Calculated properties

D019 Ir3Mo (+2.4% biaxial strain in the (11-20) plane, other dimensions held) was studied in LDA, where its density of states within about 0.2 eV of the Fermi level equals 0.655 states/eV per atom.
Within PET-OMat-S (machine-learned potential), SnIn2S (space group I-42d) (+0.75% uniaxial strain along [110]) (remark: without LO-TO splitting) is found to have a highest zone-center phonon frequency of 207 cm-1.
Within HSE, Ru3Ti (space group Pm-3m) is found to have a lowest optical phonon at the zone centre (negative if imaginary) of 115.0 cm⁻¹.
B5P2AsBi2 (space group C2) (at 10 GPa) was studied in HSE, where its theoretical smallest direct gap equals 2.112 eV.
BaSbAs (space group P2_1/m) was studied in SevenNet-0 (machine-learned potential), where its volume equals 33.3 Å³/atom.
Mg2CdZnS4 (space group Cm) was studied in LDA, where its volume equals 21.6 Å³/atom.
Within EAM (force field), Au5Ta (space group P-62m) is found to have a lowest optical phonon at the zone centre (negative if imaginary) of 42.84 cm⁻¹.
Within GGA-PBEsol, V2Si (space group I4/mcm) is found to have a bulk modulus of 202 GPa.
SrZn3O4 (space group Pm-3m) was studied in WC, where its density of states within about 0.2 eV of the Fermi level equals 0.186 states/eV per atom.
Within PET-OMat-S (machine-learned potential), Al4HgSb4S (space group R3m) is found to have a volume of 29.6 Å³/atom.
Within SevenNet-l3i5 (machine-learned potential), RhV (space group Cmmm) (+1.6% uniaxial strain along [001], other dimensions held) is found to have an energy relative to the unstrained cell of 3.093 meV/atom and a uniaxial stress, positive in tension of 4.370 GPa.
Ga2AlP2As (space group P3m1) (+2.4% biaxial strain in the (0001) plane) was studied in r²SCAN, where its energy relative to the unstrained cell equals 13.61 meV/atom and its mean in-plane stress, positive in tension equals 4.234 GPa.